Calculated properties

Crystal, Symmetry, Case, Theory, Remark, Result
AlMnBiO5, Pbam, -, "Meep, on r2SCAN+U with the gap of HSE06", -, extinction ratio of the wire grid at 248 nm 21.7 dB; wire grid polarizer transmission (248 nm) 51 %
GaCo4Mn2Ge, R-3m, "gap: HSE06, wavelength: 248, period: 100, width: 30, height: 150", an index that was given by hand, with an index that was given by hand, extinction ratio of the wire grid at 248 nm 24.5 dB; wire grid polarizer transmission (248 nm) 47 %; real part of the film's complex refractive index at 248 nm 1.61; film k at 248 nm 2.37
Pb3NaO6, R3, -, "Meep, on r2SCAN", -, extinction ratio of the wire grid at 248 nm 15.1 dB; wire grid polarizer transmission (248 nm) 52 %
Pb2As3O6Br, P21/m, "gap: G0W0, wavelength: 248, period: 100, width: 30, height: 150", "Meep, on r2SCAN+rVV10 with the gap of G₀W₀@r2SCAN", -, extinction ratio of the wire grid at 248 nm 0.3 dB; wire grid polarizer transmission (248 nm) 99 %
VCr, Pm-3m, -, "Meep, on r2SCAN", -, extinction ratio of the wire grid at 248 nm 28.2 dB; wire grid polarizer transmission (248 nm) 65 %
BiSb3O9, P21/m, -, "Meep, on r2SCAN+rVV10 with the gap of HSE06", -, extinction ratio of the wire grid at 248 nm 11.8 dB; wire grid polarizer transmission (248 nm) 66 %
GaCoFe4, P4/mmm, -, "Meep, on r2SCAN", -, extinction ratio of the wire grid at 248 nm 19.4 dB; wire grid polarizer transmission (248 nm) 43 %
CuPdHf4, Cmmm, "gap: HSE06, wavelength: 248, period: 100, width: 30, height: 150", "Meep, on PBEsol", -, extinction ratio of the wire grid at 248 nm 31.6 dB; wire grid polarizer transmission (248 nm) 46 %
double perovskite In2MnNiO6, -, -, "Meep, on r2SCAN+U with the gap of HSE06", -, extinction ratio of the wire grid at 248 nm 26.8 dB; wire grid polarizer transmission (248 nm) 48 %
shandite-type Ni3Sn2S2, R-3m, -, "Meep, on r2SCAN+rVV10", -, extinction ratio of the wire grid at 248 nm 30.5 dB; wire grid polarizer transmission (248 nm) 44 %
VIr2, I41/amd, -, "Meep, on r2SCAN", -, extinction ratio of the wire grid at 248 nm 28.0 dB; wire grid polarizer transmission (248 nm) 58 %
SnPt6Sc, Fm-3m, -, "Meep, on r2SCAN", -, extinction ratio of the wire grid at 248 nm 24.0 dB; wire grid polarizer transmission (248 nm) 47 %